When VCo2Ga (space group Fm-3m) is calculated with PET-OMat-S (machine-learned potential), the shear modulus (Hill average) is 111.2 GPa, the Young's modulus (Hill average) is 280.9 GPa, the elastic constant C11 is 338.1 GPa, the elastic constant C12 is 128.4 GPa, the elastic constant C44 is 115.5 GPa and the Poisson's ratio (Hill average) is 0.264.